DFT results

Within RPBE-D3(0) on r2SCAN+rVV10 geometries, a single F atom on free-standing single-layer 1H-WS$_2$ with a monovacancy in the upper S plane (remark: r2SCAN+rVV10 missed the one such barrier measured; bonds of the sheet break open; partly strain, at r2SCAN+rVV10's lattice constant) is found to have an energy of the membrane-crossing transition state relative to the separated atom and sheet of 2.33 eV, a through-sheet TS energy relative to ½ F$_2$ of 3.31 eV and a transmission transition-state energy referenced to the adsorbed atom on the undefected layer of 3.73 eV.
Within r2SCAN+rVV10, one Se atom on free-standing graphene with a trivacancy (remark: r2SCAN+rVV10 missed the one such barrier measured; bonds of the sheet break open) is found to have an energy of the membrane-crossing transition state relative to the separated atom and sheet of -4.27 eV.
Within HSE06+rVV10 on r2SCAN+rVV10 geometries, one Ca atom on free-standing pristine monolayer 1T-ZrS2 (remark: the same calculation in r2SCAN+rVV10 missed its lab check; may not be converged) is found to have a penetration transition-state energy vs. free atom of 1.10 eV.
Within r2SCAN+rVV10, a lone Si atom on free-standing monolayer h-BN with a four-atom defect hole consisting of one B site and its three neighbouring sites (remark: r2SCAN+rVV10 missed the one such barrier measured; bonds of the sheet break open) is found to have an energy of the membrane-crossing transition state relative to the separated atom and sheet of -1.21 eV and a transmission transition-state energy referenced to the adsorbed atom on the undefected layer of -0.47 eV.